First-principles data

Task: estimate the CHGNet 0.3.0 (machine-learned potential) result for InGa₃O₆ (R3, no. 146) (ε_biax = +3% in the (0001) plane).
Answer: energy difference ΔE with respect to the unstrained lattice 18.68 meV atom⁻¹ and average of the two in-plane principal stresses (tension taken as positive) 9.012 GPa

Task: estimate the PET-OMat-S (machine-learned potential) result for VW₃Ge₂Si₆ (Cm, no. 8) ((100) biaxial strain, ε∥ = +2%, ε⊥ = 0).
Answer: energy difference ΔE with respect to the unstrained lattice 15.18 meV atom⁻¹ and average of the two in-plane principal stresses (tension taken as positive) 8.329 GPa

Q: What does EAM (force field) give for CuAl3 (R-3m) (+0.5% biaxial strain in the (11-20) plane)?
A: The energy difference ΔE with respect to the unstrained lattice is 0.479 meV atom⁻¹ and the average of the two in-plane principal stresses (tension taken as positive) is 1.065 GPa.

Q: What does PET-MAD-S 1.6 (machine-learned potential) give for WTiO₄ (I4̄m2, no. 119) (ε_biax = +2% in the (001) plane)?
A: The energy difference ΔE with respect to the unstrained lattice is 15.73 meV atom⁻¹ and the average of the two in-plane principal stresses (tension taken as positive) is 10.81 GPa.

Task: estimate the r²SCAN+D4 result for CaMgCl4 (C2/m) (+2% uniaxial strain along [010]) (remark: doubtful: it includes the strain energy of another functional's geometry).
Answer: energy difference ΔE with respect to the unstrained lattice 1.359 meV atom⁻¹

Task: estimate the SevenNet-l3i5+D3(BJ) (machine-learned potential) result for A-type La₂O₃ (uniaxial strain ∥ [0001]: +1%).
Answer: energy difference ΔE with respect to the unstrained lattice 0.448 meV atom⁻¹ and σ (uniaxial, tension positive) 0.889 GPa

Task: estimate the DFT-PBEsol result for wurtzite BeO (ε_biax = -0.5% in the (0001) plane).
Answer: energy difference ΔE with respect to the unstrained lattice 0.657 meV atom⁻¹ and average of the two in-plane principal stresses (tension taken as positive) -2.679 GPa

Q: What does PET-OMAD-S (machine-learned potential) give for Pd3Cu (Cmmm) (+0.8% biaxial strain in the (001) plane)?
A: The energy difference ΔE with respect to the unstrained lattice is 1.457 meV atom⁻¹ and the average of the two in-plane principal stresses (tension taken as positive) is 2.096 GPa.

Task: estimate the SevenNet-0+D3(BJ) (machine-learned potential) result for Sb₄OSe₄Te (Cm, no. 8) (ε_biax = -1% in the (100) plane).
Answer: energy difference ΔE with respect to the unstrained lattice 0.974 meV atom⁻¹ and average of the two in-plane principal stresses (tension taken as positive) -0.601 GPa

Task: estimate the MACE-MPA-0+D3(BJ) (machine-learned potential) result for CaSO₄ (F4̄3m, no. 216) (uniaxial strain ∥ [001]: -0.5%).
Answer: energy difference ΔE with respect to the unstrained lattice 0.013 meV atom⁻¹ and σ (uniaxial, tension positive) -0.035 GPa

Q: What does PET-OMAD-S (machine-learned potential) give for Zr3TiNb2N6 (Pm) (+3% uniaxial strain along [100], other dimensions held)?
A: The energy difference ΔE with respect to the unstrained lattice is 11.80 meV atom⁻¹ and the σ (uniaxial, tension positive) is 11.12 GPa.

Task: estimate the PET-OMAD-S (machine-learned potential) result for Pt₃PdSi₄ (Pm, no. 6) (uniaxial [100] strain of +1.5%, laterally clamped).
Answer: energy difference ΔE with respect to the unstrained lattice 2.493 meV atom⁻¹ and σ (uniaxial, tension positive) 3.533 GPa

Q: What does DFT-PBE give for In₃GaN₄ (P3m1, no. 156) ((0001) biaxial strain, ε∥ = +2%, ε⊥ = 0)?
A: The energy difference ΔE with respect to the unstrained lattice is 10.32 meV atom⁻¹ and the average of the two in-plane principal stresses (tension taken as positive) is 5.476 GPa.

Q: What does PET-MAD-S 1.6 (machine-learned potential) give for CaIn2Si2 (P4mm) (+2% biaxial strain in the (001) plane)?
A: The energy difference ΔE with respect to the unstrained lattice is 5.671 meV atom⁻¹ and the average of the two in-plane principal stresses (tension taken as positive) is 1.555 GPa.

Q: What does DFT-PBEsol give for InGa2AlO6 (R3) (+3% uniaxial strain along [1-100])?
A: The energy difference ΔE with respect to the unstrained lattice is 6.755 meV atom⁻¹ and the σ (uniaxial, tension positive) is 7.155 GPa.

Q: What does MACE-MPA-0 (machine-learned potential) give for ZrO2 (P42/nmc) (+1.5% biaxial strain in the (001) plane)?
A: The energy difference ΔE with respect to the unstrained lattice is 8.107 meV atom⁻¹ and the average of the two in-plane principal stresses (tension taken as positive) is 7.241 GPa.